Simulation summary

MACE-MPA-0 (machine-learned potential) gives a neutral Se_Rh center in NaRhSe2 (R-3m) (relative to the pure elements, supercell of 28 atoms) a defect formation energy of 1.72 eV.

PET-OMAD-S+D3(BJ) (machine-learned potential) predicts that BeSe2TeZn2 (Cm) has a bulk modulus B_0 of 66 GPa.